First-principles data

monoclinic Cu₂B₂S₃Se (Pc), uniaxial strain ∥ [100]: -1.5% / PET-MAD-S 1.6 (machine-learned potential) / volume per atom: 14.6 A^3/atom
orthorhombic ZnSiN2 (Pna21) / HSE / maximum distance from Si to its first-shell neighbors: 1.749 Å
cubic HfAu₄Zn (F4̄3m) / OFR2 / volume per atom: 18.2 A^3/atom
orthorhombic Ag₂InF₅ (Cmcm), ε_biax = +1% in the (010) plane / r²SCAN (remark: doubtful) / orientationally averaged effective hole mass (harmonic average): 4.000 m₀
monoclinic Fe₅B₂ (C2/c) / GGA-PBEsol (remark: without LO-TO splitting) / highest optical phonon frequency at Γ: 675 cm⁻¹
trigonal Ni₂CoCuSn₄ (P3̄m1) / r²SCAN / volume per atom: 17.3 A^3/atom
orthorhombic Cs₂TlPO₄ (Imm2) / r²SCAN / volume per atom: 21.4 A^3/atom
cubic SrAg₅ (F4̄3m) / r²SCAN / DOS within ~0.2 eV of E_F: 0.463 states/eV per atom / Hill-averaged shear modulus G_H: 14.60 GPa / Hill-averaged Young's modulus: 40.94 GPa / C11: 86.47 GPa / C12: 61.79 GPa / C44: 16.33 GPa
rhombohedral Cd₅Hg₂Te₇ (R3m) / r²SCAN / calculated bandgap energy: 0.42 eV
tetragonal LaCuSb₂O₇Cl (P4/mmm), under 12 GPa pressure / GGA-PBEsol / spin polarization near E_F: -17.53 % / maximum spin magnetic moment on a single atom: 0.501 Bohr magnetons
orthorhombic Hf₂SSeTe₂ (Pmm2), under 1.5 GPa pressure / r²SCAN / length of lattice vector a: 3.788 Å / cell length b: 12.13 Å / length of lattice vector c: 7.327 Å / ρ: 7.133 g/cc / mean nearest-neighbour (NN) spacing: 2.613 Å / shortest bond length from Se to its first coordination sphere: 2.512 Å
tetragonal WPd₃Cu₂ (P4/mmm), +2% (001) biaxial strain, out-of-plane dimension fixed / HSE03 / calculated bandgap energy: 0.00 eV
hexagonal CrWB₄ (P6/mmm) / r²SCAN+SOC / calculated bandgap energy: 0.00 eV
monoclinic NbP₂ (C2/m), ε_biax = -1% in the (010) plane / PET-MAD-S 1.6 (machine-learned potential) / volume per atom: 15.9 A^3/atom
La2Mo2Al2C (C2/m) / BLYP (remark: doubtful: it includes the strain energy of another functional's geometry) / heat of formation: -0.32 eV atom⁻¹
RhSn2 (Fm-3m) / r²SCAN / calculated bandgap energy: 0.00 eV [measured: RhSn2 (C16, I4/mcm): band gap 0 eV (a metal, no gap)]
Hf3Br2Cl4 (P3m1), -2.25% biaxial strain in the (0001) plane / rev-vdW-DF2 / electron band mass: 0.49 m₀
orthorhombic HgMg₂ZnTe₄ (Pmm2) / AM05 / volume per atom: 32.6 A^3/atom
CS2 (Pa-3) / DD-RSH-CAM / calculated bandgap energy: 6.23 eV
tetragonal ErLa₂O₄Cl (P4/mmm) / PBEsol+U (remark: not the ground state; doubtful: the run may have ended in a false, metastable or unconverged electronic or spin state) / calculated bandgap energy: 0.00 eV
trigonal RaMgPH (P3m1) / SCAN+rVV10 / orientationally averaged effective hole mass (harmonic average): 0.827 m₀
tetragonal Co₆LiZnGa₄ (I4/mmm), ε_biax = -0.5% in the (100) plane / SevenNet-l3i5 (machine-learned potential) / strain energy per atom: 0.497 meV atom⁻¹ / average in-plane normal stress (+ tensile, − compressive): -1.376 GPa
hexagonal Co₇Ag (P6̄m2), uniaxial strain ∥ [112̄0]: -1.2% / EAM (force field) / volume per atom: 11.9 A^3/atom
Na4WO5 (I4) / GGA-PBEsol / Hill-averaged shear modulus G_H: 27.64 GPa / Hill-averaged Young's modulus: 68.71 GPa / C11: 79.78 GPa / C12: 29.15 GPa / C13: 37.40 GPa